formula	symmetry	system	theory	remark	result
NaAu3MnTe4	P-43m	on the lattice of NaAu3TiTe4	PBEsol	doubtful	density of electronic states g(E) within roughly 0.2 eV on either side of the Fermi level 0.355 states/eV per atom
HfBaP2O8	P-3m1, no. 164	-	MACE-MPA-0+D3(BJ) (machine-learned potential)	without LO-TO splitting	highest Γ-point phonon frequency 1151 1/cm